Calculated properties

compound	space group	system	method	remark	result
MnB2	P6/mmm	Al substituting for B, 1 in 16	HISS	-	density of states within about 0.4 eV of the Fermi level 0.067 states/eV per atom; net spin moment of the cell 0.007 μB; largest spin moment on one atom 3.496 μB
La2Ni2GeAs	P-6m2	neutral Ge interstitial, 24-atom cell	DFT (LDA)	-	density of states within about 0.4 eV of the Fermi level 0.620 states/eV per atom
Li2ZnSi (lithium zinc silicide)	No. 164	-	BEEF-vdW	-	density of states within about 0.4 eV of the Fermi level 0.078 states/eV per atom
Ru5Pt3	Cmm2	neutral Ru vacancy (next to 5 Pt and 7 Ru), 32-atom cell	DFT-HSE06	-	density of states within about 0.4 eV of the Fermi level 0.869 states/eV per atom
Ta2Nb4C3N3	P-3m1	-	DFT-r2SCAN	-	density of states within about 0.4 eV of the Fermi level 0.302 states/eV per atom
Hf5Si4 (hafnium silicide)	No. 193	arsenic on the silicon site (8-fold site), 12.5% As	rev-vdW-DF2	-	density of states within about 0.4 eV of the Fermi level 0.392 states/eV per atom
β-Ti3Au	No. 223	lead on the gold site, 1 in 8	DFT-PBEsol	-	density of states within about 0.4 eV of the Fermi level 1.036 states/eV per atom
L12 VRh3	-	tungsten on the vanadium site, 1 in 8	optB86b-vdW	-	density of states within about 0.4 eV of the Fermi level 0.772 states/eV per atom
Zr2S (zirconium sulfide)	No. 164	-	DFT-HSE06	-	density of states within about 0.4 eV of the Fermi level 0.335 states/eV per atom
NbVSb4 (niobium vanadium antimonide)	No. 8	-	TM	-	density of states within about 0.4 eV of the Fermi level 0.356 states/eV per atom
intermetallic TiNbMo5	No. 42	-	DFT (LDA)	-	density of states within about 0.4 eV of the Fermi level 0.837 states/eV per atom
Mo4GaGeC2	P-6m2	-	DFT-HSE06	-	density of states within about 0.4 eV of the Fermi level 0.430 states/eV per atom
V3C (vanadium carbide)	No. 62	-	r2SCAN+rVV10	-	density of states within about 0.4 eV of the Fermi level 0.749 states/eV per atom
intermetallic Pd6ZnBi	No. 123	antimony on the bismuth site, 1 in 4	DFT-r2SCAN	-	density of states within about 0.4 eV of the Fermi level 0.650 states/eV per atom
Ti2AlC MAX phase	P63/mmc	V substituting for Ti, 1 in 16	r2SCAN+SOC	-	density of states within about 0.4 eV of the Fermi level 0.372 states/eV per atom
GaB5P6	No. 1	silicon on the boron site (site 3 of 5), 1 in 10	DFT-PBEsol	doubtful: it relaxed to a cell whose proportions differ from the given one's by over 8%	density of states within about 0.4 eV of the Fermi level 0.133 states/eV per atom
HfVMn4	F-43m	-	DFT-PBEsol	-	density of states within about 0.4 eV of the Fermi level 1.431 states/eV per atom; spin polarisation near the Fermi level 7.60 %; largest spin moment on one atom 0.561 μB
VTaCSi	No. 164	-	DFT (LDA)	-	density of states within about 0.4 eV of the Fermi level 0.458 states/eV per atom
VNi	Cmmm	-	DFT-PBEsol	-	density of states within about 0.4 eV of the Fermi level 1.252 states/eV per atom
ScPt2Si2	P4/nmm	-	optB88-vdW	-	density of states within about 0.4 eV of the Fermi level 0.475 states/eV per atom
BaSi2 (barium silicide)	No. 191	rubidium on the barium site, 1 in 12	OFR2	-	density of states within about 0.4 eV of the Fermi level 0.527 states/eV per atom
Pd8Te7Cl	P-3m1	far pair	TPSS	-	density of states within about 0.4 eV of the Fermi level 0.536 states/eV per atom
NaRhF6	Fm-3m	-	DFT (LDA)	doubtful: the average over energy may be far from the value at the Fermi level itself, and can even change the other way	density of states within about 0.4 eV of the Fermi level 0.549 states/eV per atom
intermetallic TiVAl2	No. 139	neutral titanium antisite on the vanadium site, 36-atom cell	DFT-HSE06	-	density of states within about 0.4 eV of the Fermi level 0.453 states/eV per atom